Formula	Symmetry	Case	Theory	Mean outward relaxation of the nearest neighbours around the defect [Å]	Largest displacement of a host atom [Å]
tetragonal In2AlSb3	I-4m2	neutral Sb antisite on the In site, supercell of 30 atoms	GGA-PBEsol	0.136	0.143
monoclinic TiPt3SSe7	Pm	neutral Ti antisite on the Se site (site 7 of 7), supercell of 24 atoms	PBE+D3(BJ)	0.207	0.743
monoclinic Ta4Nb2CN5	Pm	neutral Nb vacancy (6-fold site), supercell of 24 atoms	GGA-PBE	0.109	0.171
Sc6InN7	R-3m	neutral N vacancy (site 3 of 4), 42-atom cell	GGA-PBEsol	0.099	0.102
hexagonal NbMoN2	P-6m2	neutral Mo vacancy, supercell of 36 atoms	GGA-PBEsol	0.070	0.120
rhombohedral HfNbC2	R-3m	neutral C vacancy, supercell of 28 atoms	r²SCAN	0.091	0.117
orthorhombic Mg3ZnO4	Cmmm	neutral Zn vacancy, supercell of 32 atoms	r²SCAN	0.107	0.114
rhombohedral Ga4PAs3	R3m	neutral Ga vacancy (site 2 of 4), biaxially strained by -0.5% in the (0001) plane ({111} in cubic notation), cell of 32 atoms	GGA-PBE	-0.217	0.270
triclinic Pb5SnS4Se2	P-1	neutral Sn antisite on the Se site, supercell of 24 atoms	GGA-PBE	-0.004	0.463
NaLiNb2O6	R3	neutral Na-on-Li antisite, 40-atom cell	r²SCAN	0.074	0.127
monoclinic SnGeSi4N8	Pm	neutral Si vacancy (site 4 of 4), supercell of 28 atoms	GGA-PBE	0.014	0.299
orthorhombic nickel monosilicide	Pmmn	neutral Si vacancy, supercell of 32 atoms	r²SCAN	-0.013	0.137
rhombohedral TaNb2N3	R32	neutral Nb vacancy, 24-atom supercell at -1% (0001) epitaxial strain	GGA-PBEsol	0.099	0.101
MgZnHf2O6	R3	neutral Mg vacancy, 40-atom cell	GGA-PBE	0.234	0.321
Cu4TiP2As2	P4/mmm	neutral As-on-Ti antisite, 36-atom cell	GGA-PBE	0.058	0.094
tetragonal GeSi5N8	I-4	neutral Si vacancy (site 1 of 2), supercell of 56 atoms	DFT-LDA	0.133	0.239
SnGeSi14	P-4m2	neutral Si-on-Sn antisite, 64-atom cell	GGA-PBE	-0.175	0.175
tetragonal TaNbC2	P4/mmm	neutral Nb vacancy, supercell of 32 atoms	GGA-PBEsol	0.006	0.067
tetragonal Zr2OsCu	P4/mmm	neutral Cu vacancy, supercell of 32 atoms	GGA-PBE	-0.045	0.046
monoclinic WMo3S5Se3	Pm	neutral Mo vacancy (next to 4 S and 2 Se), supercell of 24 atoms	PBE+D3(BJ)	0.007	0.401
hexagonal NbWB4	P-6m2	neutral B vacancy (site 2 of 6), supercell of 48 atoms	GGA-PBE	0.109	0.109
trigonal Si4Ge3Sn	P3m1	neutral Si vacancy (next to 4 Ge), supercell of 32 atoms	GGA-PBE	-0.151	0.312
monoclinic Ge4Si	C2/m	neutral Ge vacancy (site 1 of 4), supercell of 30 atoms	GGA-PBEsol	-0.365	0.409
thortveitite (scandium disilicate)	-	neutral Sc antisite on the Si site, supercell of 33 atoms	GGA-PBEsol	0.241	0.391
orthorhombic NbMo3S8	Pmm2	neutral S vacancy (site 4 of 4), supercell of 24 atoms	r2SCAN+D3(BJ)	-0.016	0.051
trigonal Ga2AlAs3	P3m1	neutral Al antisite on the Ga site (site 2 of 2), supercell of 24 atoms	GGA-PBE	-0.008	0.008
monoclinic MnSbSe2I	C2/m	neutral Mn vacancy (next to 4 I and 2 Se), supercell of 30 atoms	r²SCAN	0.039	0.135
rhombohedral Al2CS	R-3m	neutral S antisite on the Al site, supercell of 28 atoms	GGA-PBEsol	-0.160	0.165
orthorhombic KLiTa2O6	Pmm2	neutral O vacancy (site 3 of 4), supercell of 30 atoms	GGA-PBEsol	0.155	0.374
monoclinic LiH2N	C2	neutral Li vacancy (4-fold site), supercell of 32 atoms	GGA-PBE	0.138	0.483
tetragonal InLiO	P4/mmm	neutral In antisite on the Li site, biaxially strained by -1.5% in the (001) plane (ordered-cell indices), supercell of 24 atoms	GGA-PBEsol	0.037	0.077
rhombohedral In2PAs	R3m	neutral As vacancy, biaxially strained by +3% in the (0001) plane ({111} in cubic notation), cell of 28 atoms	GGA-PBE	-0.143	0.343